Computed values

DFT (LDA) run on BaCaLa in P4/nmm finished: density of states within about 0.2 eV of the Fermi level = 1.422 states/eV per atom